| Crystal | Symmetry | System | Theory | Remark | E_form [eV/atom] | experiment |
|---|---|---|---|---|---|---|
| NiCuSn8 | C222 | - | RPBE | doubtful: it includes the strain energy of another functional's geometry | 0.03 | - |
| SbGaPAs | Pm | - | PBE | - | 0.01 | - |
| SiGe2C | P3m1 | - | PET-OMAD-S (machine-learned potential) | doubtful: it includes the strain energy of another functional's geometry | 0.56 | - |
| Hg2SSe | Amm2 | - | rVV10 | - | 0.03 | - |
| MnZnTe2 | P-3m1 | - | optB88-vdW | not the ground state | -0.08 | - |
| Co2Pd2Fe | R3m | - | PBEsol | - | 0.07 | - |
| HgPtF6 | R-3m | - | PBEsol | - | -1.33 | - |
| SrHfO3 | P4/mbm | - | LDA | - | -3.81 | SrHfO3 (monoclinic): formation enthalpy = -3.787 eV/atom |
| Mn6CdGaC2 | P4/mmm | - | WC | doubtful: it includes the strain energy of another functional's geometry | -0.08 | - |
| cubic KAlO2 | - | - | PBEsol | - | -2.47 | KAlO2 (Pbca): formation enthalpy = -1141 kJ/mol (298 K) |
| Hg5S3Se2 | R-3m | - | PBEsol | - | -0.07 | - |
| PbSn4Se5 | I4/mmm | - | r2SCAN+rVV10 | doubtful: it includes the strain energy of another functional's geometry | -0.48 | - |
| Zr6TiN7 | R-3m | - | PBE | doubtful: it includes the strain energy of another functional's geometry | -1.95 | - |
| YP | F-43m | - | PET-MAD-S 1.6 (machine-learned potential) | - | -1.34 | YP (NaCl type, Fm-3m): formation enthalpy = -73.7 kcal/mol |
| Cu2PbO2 | C2/c | - | vdW-DF2 | - | -0.93 | - |
| Sn2GeSi | Pmm2 | - | PBE | - | 0.12 | - |
| RuCoNiAl6 | P-3m1 | P-3m1 order with 0% unlike pairs | PET-OMat-S (machine-learned potential) | - | -0.35 | - |
| Bi2Pd | I4/mmm | - | PBE+D3(BJ) | - | -0.24 | - |
| La2V2ZnGa8 | I4/mmm | - | PBE | - | -0.25 | - |
| Ga4SbAs2P | P-42m | - | PET-OMat-S (machine-learned potential) | - | -0.27 | - |
| Pb2ZrHfO6 | P4/mmm | - | r2SCAN | doubtful: it includes the strain energy of another functional's geometry | -2.78 | - |
| Rh5Ni | P-6m2 | - | PET-OMat-S (machine-learned potential) | - | 0.06 | - |
| BaCo4P12 | Im-3 | - | PBE | - | -0.54 | - |
| GaTaCl8 | P2 | - | PBE+D3(BJ) | - | -1.35 | - |
| Pb2ZrTiO6 | P4mm | - | rSCAN | doubtful: it includes the strain energy of another functional's geometry | -2.63 | - |
| LiCr3O2F6 | P21/c | - | PBE+U | - | -2.88 | - |
| YLuAl2O6 | R3 | - | PBEsol | doubtful: it includes the strain energy of another functional's geometry | -3.34 | - |
| VMoTe4 | P2/m | - | rVV10 | doubtful | -0.11 | - |
| Mg2PdIn | F-43m | - | r2SCAN | - | -0.40 | - |
| Sr2BiNbO6 | I4/m | - | PBEsol | - | -2.52 | - |
| Fe2SnSi | P-6m2 | - | MACE-MPA-0 (machine-learned potential) | - | -0.05 | - |
| Al4PBi2Sb | P3m1 | - | SevenNet-0 (machine-learned potential) | - | -0.09 | - |